formula & space group & method & nearest neighbours (V–C) [Å] & nearest neighbours (W–C) [Å] & nearest neighbours (V–As) [Å] \\
\hline
As3C3V4W2 & C2/c, no. 15 & r²SCAN & 2.06 & 2.09 & 2.55 \\